First-principles data

B6 Ta5 (space group #65); r2SCAN+rVV10; density: 13.83 g/cm³; energy above competing phases: -1 meV/atom; cohesive energy: 8.09 eV/atom; states at Fermi level: 0.23 per eV per atom
double perovskite Ba2DyReO6; r2SCAN, Reuss's bound at 300 K; Reuss bulk modulus at 300 K by r2SCAN: 149.9 GPa